formula  system  functional  remark  ε_vert(-1→0) − E_VBM(a-ZrO2) [eV]  E_rel (q: -1 → 0, after the vertical transition) [eV]  total mass-weighted displacement, 0/-1 [amu^½ Å]
H interstitial near the amorphous ZrO2/amorphous Al2O3 interface  depth of 5.8 Å in amorphous ZrO2 from interface 2, 1 O neighbor(s) in charge state +1, 2 Zr neighbor(s) in charge state -1  HSE06  one site in one model; a metastable level; the H stays a proton, with its electrons on the stack's own atoms; this method missed its lab check; includes rebonding  0.39  3.01  12.2